When Ca3Ga2O6 (P21/c) is calculated with HSE06, the magnetic moment is 0.0 μB/atom.
When Nd3Ni2Sn7 (Cmmm) is calculated with r2SCAN, the formation energy is -0.6 eV/atom.
We ran r2SCAN on the calcium copper rhodium oxide CaCu₃Rh₄O₁₂ (Im3̄) and found that its theoretical band gap is 0.0 eV.
We ran r2SCAN+U on the zinc manganese iron oxide Zn₃MnFe₈O₁₆ (P4̄m2) and found that its formation energy is -1.7 eV/atom.
We ran r2SCAN on yttrium orthoborate (Cmcm) and found that its magnetic moment is 0.0 μB/atom.
When the potassium copper niobium selenide KCu₂NbSe₄ (Ama2) is calculated with r2SCANh, the theoretical least direct gap is 2.27 eV, the density is 4.54 g/cm³ and the energy above competing phases is -1 meV/atom.
When the (211) surface of Mo2MnB2 (P4/mbm) is calculated with r2SCAN, the work function is 4.4 eV.
We ran r2SCAN on a (202̄1)-oriented surface of scandium rhodium aluminum silicide Sc₃RhAl₃Si₂ (P6̄2m) and found that its surface energy is 1.7 J/m2.
When intermetallic LaAu (Pm3̄m) is calculated with r2SCAN, the formation energy is -0.8 eV/atom.
When the sodium palladium hydride NaPd₃H₂ (P4/mmm) is calculated with r2SCAN, the formation energy is -0.2 eV/atom.
When L21 InTiCu₂ is calculated with r2SCAN, the shear modulus is 53 GPa and the Young's modulus is 141 GPa.
When the gadolinium yttrium oxide Gd₃YO₆ (Ia3̄) is calculated with HSE06, the magnetic moment is 0.0 μB/atom.